[GGA-PBEsol] Zr3NbGa2C2 (space group P3m1): bulk modulus = 148 GPa
[GGA-PBEsol] trigonal GaB₅P₆ (space group P3m1, trigonal): bulk modulus = 142 GPa
[MEAM (force field)] cubic Pd₁₂Mo (space group Im3̄, cubic): bulk modulus = 178 GPa
[PET-MAD-S 1.6 (machine-learned potential)] KNaHg2Br6 (space group R-3): bulk modulus = 11 GPa
[GGA-PBEsol] NiAuBi3 (space group P21/m): bulk modulus = 61 GPa
[PET-OMat-S (machine-learned potential)] Sr2Ni4MgZn5 (space group Cmmm): bulk modulus = 71 GPa
[PET-OMAD-S (machine-learned potential)] Ta5Ti6NbAl12 (space group I4/mmm): bulk modulus = 130 GPa
[SevenNet-0 (machine-learned potential)] monoclinic RuLi₃Na₂O₄ (space group C2, monoclinic): bulk modulus = 61 GPa